First-principles data

oxygen interstitial (O_i) in a-In-Ga-Zn-O with In:Ga:Zn = 5:1:3, at a site where it rests at charge 0 as a peroxide ion, with O bonded to Zn at 2.02 Å, Zn at 2.03 Å, In at 2.40 Å, and O bonded to In at 2.13 Å, In at 2.14 Å by DFT-r2SCAN (remark: a learned potential made the glass; not checked against measurements, and a related check on crystals missed; a single hole may be bound too weakly; one site in one model; includes a lasting rearrangement of the glass) => (-1/0) CTL below the CBM 0.47 eV, (-2/-1) CTL below the CBM 0.67 eV, acceptor ionization energy (-1/0) 0.52 eV, (-2/-1) CTL above the VBM 0.32 eV
the reaction Al(CH3CH(CH3)O)(N(CH3)2)* → Al(N(CH3)2)* + CH3CH(CH3)O* on Al-terminated γ-TiAl(110) by optB88-vdW//rev-vdW-DF2 (remark: the same calculation in rev-vdW-DF2 missed its lab check) => activation energy from the adsorbed reactant 0.84 eV
hydrogen-passivated silicon (111) surface, reaction SiHCl3(g) + H* → SiHCl2* + HCl(g) (exchange with a surface group; the two bonds swap partners) at a surface Si atom, calculated in a cell of 1.15 square nanometers by HSE06-D3(BJ)//r2SCAN+rVV10 (remark: not checked against measurements) => adsorption energy E_ads of the reactant (negative = exothermic) -0.37 eV, overall reaction energy ΔE (isolated reactants → isolated products) 0.33 eV, ΔE_rxn from separated reactants to products still adsorbed on the surface 0.10 eV, desorption energy of the gas-phase product 0.23 eV
Au_4 cluster on TiN(111) with NH at 100% of the next-layer N sites, non-reacted adsorption configuration by DFT-PBEsol (remark: the same calculation in r2SCAN+rVV10 missed its lab check; a larger cell may hold a lower, longer shape; an idealized termination) => energy of the heaped or upright form less the flat-lying form -0.21 eV
gaseous Si(CF3)3, name: tris(trifluoromethyl)silicon by binary-encounter-Bethe (BEB) theory on Hartree-Fock orbitals with an ωB97M-V threshold (remark: not checked against measurements) => electron collisional ionisation rate coefficient in a Maxwellian plasma with kT_e = 2 eV 6.8e-17 m³/s, electron collisional ionisation rate coefficient in a Maxwellian plasma with kT_e = 3 eV 6.7e-16 m³/s, electron collisional ionisation rate coefficient in a Maxwellian plasma with kT_e = 5 eV 6.3e-15 m³/s, electron collisional ionisation rate coefficient in a Maxwellian plasma with kT_e = 10 eV 5.1e-14 m³/s
loss of OH from gas-phase Ga(OH)2⁺ to form Ga(OH)⁺ by ωB97M-V//ωB97X-D3(BJ) (remark: not checked against measurements) => 0 K dissociation energy 3.91 eV
wurtzite Zn0.67Mg0.33O:Ga with 12.5% cation-site substitution and 6.25% of cation sites vacant for charge compensation, single-domain, fully relaxed Zn23Mg16Ga6O48 supercell, one special quasi-random structure by DFT-r2SCAN (remark: not checked against measurements) => elastic stiffness coefficient c11 (Voigt notation) 187 GPa, elastic stiffness coefficient c12 (Voigt notation) 105 GPa, elastic stiffness coefficient c13 (Voigt notation) 92 GPa, elastic stiffness coefficient c33 (Voigt notation) 143 GPa, elastic stiffness coefficient c44 (Voigt notation) 42 GPa
amorphous SiO2 surface with OH at an areal density of 4.1 nm⁻², C atom (in a molecule with no bond to the surface; bonded to O and Mo; one of 6 alike) of intact adsorbed Mo(CO)6, adsorbed at a surface density of 0.69 × 10¹⁴ per cm² by r2SCAN+rVV10 (remark: one small patch, and a learned potential made the glass; the surface is metastable, as it has a lower form) => interatomic distance between bonded C and O atoms 1.14 Å, interatomic distance between bonded C and Mo atoms 2.07 Å, height z (z = 0 at the top heavy atom of the adsorbate-free surface) -1.2 Å